Calculated properties

crystal  symmetry  case  theory  remark  result
AuAsTe  #12  (100) surface, 11.9-Å-thick slab  HSE06  -  electron work function 4.8 eV
Au5Ag5Sn2  #12  Pd on the Au site (Pd_Au) (next to 7 Ag, 3 Au and 2 Sn), 1-in-15 replacement  LDA  doubtful: it includes the strain energy of another functional's geometry  substitution energy E_sub -0.4 eV
BaRh2B2  #139  neutral Rh-site vacancy (V_Rh), 25-atom supercell, elemental reference states  SevenNet-l3i5 (machine-learned potential)  -  E_form 2.6 eV
TiSnSe2Te2  P2/m  sheet, 2 layers  r2SCAN+D3(BJ)  doubtful: the k-mesh, or the interpolation on it, may be too coarse  density of electronic states g(E) within roughly 0.2 eV on either side of the Fermi level 0.272 states/eV per atom
Ni6In2C  Fm-3m  neutral C interstitial, 36-atom cell  HISS  -  density of electronic states g(E) within roughly 0.4 eV on either side of the Fermi level 0.363 states/eV per atom
Ag12In3Sn  #69  neutral Ag-site vacancy (V_Ag) (next to 8 Ag and 4 In), 32-atom supercell, elemental reference states  PET-OMat-S (machine-learned potential)  -  E_form 0.4 eV
Cr3W2  C2/m  -  MACE-MPA-0 (machine-learned potential)  -  volume per atom 14 Å3/atom
Sr3Mg2Au3Sn  #38  (010) surface, 20.2-Å-thick slab  WC  -  electron work function 1.8 eV